Computed values

At the r²SCAN+rVV10 level, a surface Zn atom (bonded to 3 F and O, and to Cl of the adsorbate; 1.4 Å below the adsorbate-free surface's top heavy atom) beside intact adsorbed HfCl4 on wurtzite ZnO(101̄0) face after fluorination to 11.9 F atoms per nm² (adsorbed at a surface density of 0.75 × 10¹⁴ per cm²) (remark: the surface is metastable, as it has a lower form; at best metastable, as a reacted form is lower; a bond of the surface opens) shows a shortest bond length Zn-F of 1.94 Å, a longest bond length Zn-F of 2.04 Å, a bond length Zn-O of 2.09 Å and a bond length Zn-Cl (to the adsorbate) of 2.47 Å.